DFT results

We ran HSE06 on r2SCAN geometries on a Zn atom (bonded to 4 O; 2.47 Å from the defect) at interstitial H (charge +1; as a hydroxyl; nearest metals Ga at 2.3 Å, Zn at 2.5 Å, In at 2.6 Å, Ga at 2.8 Å and Zn at 3.4 Å) in a-InGaZnO4 at a low density of 5.24 g/cm³ (remark: such values missed their lab check; a learned potential made the glass; includes a lasting rearrangement of the glass) and found that its nuclear quadrupole coupling constant C_Q of ⁶⁷Zn is -14.1 MHz.